{"formula": "gaseous SnI3", "case": "name: tin triiodide", "xc": "binary-encounter-Bethe (BEB) theory on G0W0 levels//ωB97X-D3(BJ)", "remark": "not checked against measurements", "rate coefficient for ionization by electron impact (Maxwell–Boltzmann distribution, k_BT_e = 2 eV) [m³/s]": 1.3e-15, "rate coefficient for ionization by electron impact (Maxwell–Boltzmann distribution, k_BT_e = 3 eV) [m³/s]": 9e-15, "rate coefficient for ionization by electron impact (Maxwell–Boltzmann distribution, k_BT_e = 5 eV) [m³/s]": 4.8e-14, "rate coefficient for ionization by electron impact (Maxwell–Boltzmann distribution, k_BT_e = 10 eV) [m³/s]": 2e-13}
{"formula": "Ta4N3", "sg": "I4/mmm", "case": "Nb on Ta's site, vacancy-ordered rock-salt structure, the lowest of the inequivalent sites", "xc": "r2SCAN meta-GGA", "Nb Bader charge [e]": 1.38, "Nb site moment, m(Nb) [μB]": 0, "relaxation volume [Å^3]": 0.3, "shortest niobium-nitrogen distance [Å]": 2.22}
{"formula": "amorphous mixed oxide of indium, gallium and zinc in the atomic proportions 3:2:1", "case": "In atom (bonded to 6 O at 2.12 to 2.40 Å), quenched structure 3, no defects", "xc": "r²SCAN with semicore states", "remark": "such values missed their lab check, which had only other elements; a learned potential made the glass", "¹¹⁵In C_Q [MHz]": 179}
{"formula": "Ti2AlN", "sg": "P63/mmc", "case": "Ag migration by the vacancy mechanism, on Al's site, paired with a vacancy of Al", "xc": "r2SCAN meta-GGA", "remark": "this method missed its lab check", "Q at fixed vacancy concentration [eV]": 0.78}
{"formula": "amorphous Ga-Zn mixed oxide with a molar Ga-to-Zn ratio of 1:1", "case": "O atom (bonded to 1 Ga and 2 Zn; 2.93 Å from the defect) at an O vacancy holding one H (charge -1; as H on metal; the missing O was bonded to 2 Ga and 1 Zn; nearest metals Zn at 1.7 Å, Ga at 1.9 Å, Zn at 2.5 Å, Zn at 3.0 Å and Ga at 3.1 Å)", "xc": "r2SCAN meta-GGA", "remark": "not checked against measurements; a learned potential made the glass; metals trap two of the electrons; includes a lasting rearrangement of the glass; without the cell's charged background, about 0.2 eV higher per unit of positive charge; with the core hole its sign may differ", "ΔE_B(O 1s, initial state) with respect to the pristine-film O average [eV]": -0.40, "initial-state chemical shift of the O 1s XPS binding energy from the same atom's defect-free value [eV]": -0.07}
{"formula": "InP", "sg": "F-43m, #216", "case": "ordered alloy with Bi on 1 of 8 P sites, neutral In8P7Bi supercell, space group F-43m", "xc": "RPBE", "lattice constant a_avg expressed for the parent unit cell [Å]": 6.133}
{"formula": "amorphous Si40O40N18C10H14 cell representing SiOCN with 11 at.% H", "case": "reaction Si-C + CH3OH → Si-OCH3 + H-C of one molecule with one Si-C bond, cleavage of one 1.91 Å bond chosen for a low-lying transition state, between an attacked Si bonded to 1 O and 3 C and a leaving C bonded to 4 Si at 106°, 107° and 122° to the cleaved bond", "xc": "r²SCAN on r²SCAN+rVV10 geometries", "remark": "the same calculation in r2SCAN+rVV10 missed its lab check on reaction energies; the glass is a bond-switching model", "E(product) − E(empty glass) − E(free molecule) [eV]": 0.48}
{"formula": "amorphous In-Zn mixed oxide with a molar In-to-Zn ratio of 5:1", "case": "O atom (bonded to 3 In and 1 Zn at 2.07 to 2.46 Å), quenched structure 3, no defects", "xc": "LAK on r²SCAN geometries", "remark": "such values missed their lab check; a learned potential made the glass; the sign means little, as η is near 1", "¹⁷O quadrupolar coupling constant C_Q [MHz]": -2.80}
{"formula": "amorphous mixed oxide of indium, gallium and zinc in the atomic proportions 3:1:1", "case": "In atom (bonded to 6 O; 3.52 Å from the defect) at an O vacancy with one H 2.7 Å away (charge -1; as H on metal; the missing O was bonded to 4 In; the metals nearest to the vacant site are In at 1.9 Å, In at 2.3 Å, In at 2.6 Å, In at 2.7 Å and In at 2.8 Å)", "xc": "r2SCAN meta-GGA", "remark": "such values missed their lab check, which had only other elements; a learned potential made the glass; it may ionize in a larger cell; metals trap two of the electrons, and in HSE06 such forms are almost never as stable as charge +1", "¹¹⁵In C_Q [MHz]": 367, "asymmetry parameter η of the electric field gradient tensor": 0.67}
{"formula": "substitutional Mn on a Mo site at the tetragonal MoSi2(110)/β-Si3N4(0001) coincidence interface", "case": "on the most open Mo position, 1 solute per 0.53 nm², 3:1 surface-cell ratio, 29.9° in-plane rotation, Si3N4 under 3.1% and 2.8% strain", "xc": "r2SCAN meta-GGA", "remark": "not checked against measurements; an idealized interface, with no sites tried inside the Si3N4", "segregation energy relative to a substitutional site in bulk MoSi2 (negative = favorable segregation) [eV]": -1.39}
{"formula": "rhombohedral LaAlO3", "case": "Si in an interstitial position (Si_i)", "xc": "r²SCAN with HSE06 band edges", "remark": "a lower state may be missing; an unsure finite-size correction; a charge may not be stable; such peaks were too low in GaN", "free-to-bound emission peak (radiative hole capture, initial q = +3) [eV]": 1.18}
{"formula": "the reaction Ru(acac)2(CO)2* → Ru(CH3C(O)CHC(CH2)O)(acac)(CO)2* + H* on Ru(10-15) precovered with 5.9 O per nm²", "case": "1.69 nm² cell, acac: acetylacetonate", "xc": "r²SCAN+rVV10//rev-vdW-DF2", "remark": "the same calculation in rev-vdW-DF2 missed its lab check on clean surfaces' barriers; the layer rearranges into a higher form than its reference, and a lower one may exist; the search may have missed a lower arrangement of the layer", "activation barrier relative to the adsorbed reactant [eV]": 1.13, "E_TS relative to the gas-phase reactant [eV]": -1.47}
{"formula": "gaseous AlMe(OtBu)", "case": "name: (tert-butoxo)(methyl)aluminium", "xc": "G0W0@ωB97X-D3(BJ)//ωB97X-D3(BJ)", "remark": "not checked against measurements", "electron binding energy of occupied level 1, numbered downward from the highest with degenerate levels taken together [eV]": 7.4, "electron binding energy of occupied level 2, numbered downward from the highest with degenerate levels taken together [eV]": 10.3, "electron binding energy of occupied level 3, numbered downward from the highest with degenerate levels taken together [eV]": 10.7, "electron binding energy of occupied level 4, numbered downward from the highest with degenerate levels taken together [eV]": 11.0, "electron binding energy of occupied level 5, numbered downward from the highest with degenerate levels taken together [eV]": 11.7, "electron binding energy of occupied level 6, numbered downward from the highest with degenerate levels taken together [eV]": 12.5}
{"formula": "amorphous In-Zn mixed oxide with a molar In-to-Zn ratio of 1:2", "case": "O atom (bonded to 2 In and 2 Zn at 1.90 to 2.27 Å), quenched structure 7, no defects", "xc": "LAK on r²SCAN geometries", "remark": "such values missed their lab check; a learned potential made the glass", "¹⁷O quadrupolar coupling constant C_Q [MHz]": 1.37}
{"formula": "the reaction CH3OH* → CH3O* + H* on Ir(211) precovered with 1.6 (EtCp) per nm²", "case": "1.82 nm² cell", "xc": "harmonic transition-state theory on rev-vdW-DF2", "remark": "this method missed its lab check on clean surfaces' barriers; any barrier to entering the layer is left out", "log10 of the reactive sticking probability at 300 °C, assuming no blocking by the layer": -0.1}
{"formula": "β-Si3N4(0001) surface with 6.0 Cl atoms and 6.0 NH groups per nm²", "case": "etch step (*N)2(*NH)SiCl + HF(g) + HF(g) → (*N)(*NH)SiClF + *NH + HF(g) (HF breaking the Si-N back bond (to *N), with a second HF as the proton's relay), cell area 1.50 nm²", "xc": "rev-vdW-DF2//r²SCAN+rVV10", "remark": "not checked against measurements", "energy of co-adsorption of both molecules prior to reaction (exothermic negative) [eV]": -0.52, "net energy change from isolated reactants to isolated products [eV]": 0.33, "reaction energy from separated reactants to separated products at the most favorable site found [eV]": 0.03, "adsorbed product complex energy with respect to the isolated reactants [eV]": 0.12}
{"formula": "perovskite KNbO3", "case": "(111) film at 0% biaxial strain, space group Cm", "xc": "DFT (PBEsol)", "remark": "not checked against measurements; functionals give different space groups", "strain energy with respect to the stress-free structure [meV per formula unit]": 0.0, "⟨σ_∥⟩ (tension positive) [GPa]": -0.1}
{"formula": "a-La2O3/a-SiO2 interface with a nearby oxygen vacancy", "case": "site in the amorphous La2O3 film, 2.4 Å off interface 1, CN = 3 (La)", "xc": "TASK", "remark": "one site in one model; shallow levels aren't counted; a charge that is stable in HSE06 wasn't tried in r2SCAN; a lower structure may be missing; a broken-symmetry spin state", "equilibrium charge state for E_F = E_VBM of a-La2O3 [e]": 2, "stable charge state at the CBM of amorphous La2O3 [e]": -2}
{"formula": "a-InGaZnO4 (cooling rate 270 K/ps)", "case": "O atom (bonded to 1 In and 3 Ga; 2.51 Å from the defect) at an O vacancy with one H 2.7 Å away (charge -1; as H on metal; the missing O was bonded to 1 In, 1 Ga and 1 Zn; the metals nearest to the vacant site are In at 1.3 Å, Ga at 1.6 Å, Zn at 2.7 Å, In at 3.1 Å and Ga at 3.4 Å)", "xc": "r2SCAN meta-GGA", "remark": "such values missed their lab check; a learned potential made the glass; metals trap two of the electrons, and in HSE06 such forms are almost never as stable as charge +1", "¹⁷O quadrupolar coupling constant C_Q [MHz]": -2.41, "asymmetry parameter η of the electric field gradient tensor": 0.89}
{"formula": "hydroxylated m-HfO2(-111) with 2.3 terminal OH, 2.3 bridging OH and 2.3 H2O per nm²", "case": "Cl atom (in Cl3Si; bonded to Si, and to Hf of the surface; one of 2 alike) of reacted SiCl4 (split into Cl3Si (on Hf and O) and Cl (with no bond to the surface)), surface coverage 0.76 nm⁻²", "xc": "HSE06 ΔSCF on r²SCAN+rVV10 geometries", "remark": "its lab check passed, but had no case like this; other products may be lower", "binding energy E_b of the chlorine 2p3/2 level with respect to the vacuum level of the surface without adsorbates (calibrated to one measured line) [eV]": 204.12}
{"formula": "α-Ga2O3", "case": "Pt in an interstitial position (Pt_i)", "xc": "DD-RSH-CAM", "remark": "a lower state may be missing; this method missed its lab check", "minimum stable charge state [e]": 0.00}
{"formula": "gas-phase ligand exchange between MoHCl3 and SiH4 to form MoH2Cl2 and SiH3Cl", "xc": "CCSD(T)//ωB97X-D3(BJ)", "remark": "not checked against measurements; its basis overbinds saddles with such heavy atoms, so the barrier is probably too low", "TS enthalpy relative to isolated reactants (triplet surface, T = 298 K) [kJ/mol]": 88.3}
{"formula": "amorphous mixed oxide of indium, gallium and zinc in the atomic proportions 1:2:1", "case": "O atom (bonded to 2 Ga and 1 Zn; 2.93 Å from the defect) at an O vacancy (charge +2; the missing O was bonded to 2 Ga and 1 Zn; nearest metals Zn at 2.1 Å, Ga at 2.3 Å, Ga at 2.9 Å, Ga at 3.0 Å and Zn at 3.7 Å)", "xc": "r2SCAN meta-GGA", "remark": "not checked against measurements; a learned potential made the glass; without the cell's charged background, about 0.2 eV higher per unit of positive charge; with the core hole its sign may differ", "ΔE_B(O 1s, initial state) with respect to the pristine-film O average [eV]": -0.45, "initial-state chemical shift of the O 1s XPS binding energy from the same atom's defect-free value [eV]": -0.25}
{"formula": "amorphous Ga-Zn mixed oxide with a molar Ga-to-Zn ratio of 2:1", "case": "O atom (neighbours Ga at 1.86 Å (which has 4 O), Ga at 1.88 Å (4 O), Zn at 1.95 Å (4 O); 2.94 Å from the defect) at an O vacancy (charge +2; the missing O was bonded to 2 Ga and 1 Zn; nearest metals Ga at 2.3 Å, Ga at 2.5 Å, Ga at 2.6 Å, Zn at 3.1 Å and Ga at 3.4 Å)", "xc": "HSE06 ΔSCF on r²SCAN geometries", "remark": "not checked against measurements; a learned potential made the glass; without the cell's charged background, about 0.2 eV higher per unit of positive charge", "ΔBE(O 1s) relative to the O mean in the defect-free film [eV]": -0.50}